cubic Rb2CaMgH6 (Fm-3m) by derived from G0W0 with the Bethe-Salpeter equation (from r2SCAN) -> theoretical mismatch between the optical gap and 5.2 eV 0.14 eV
tetragonal LiScS2 (I41/amd) by r2SCANh -> formation energy -2.04 eV per atom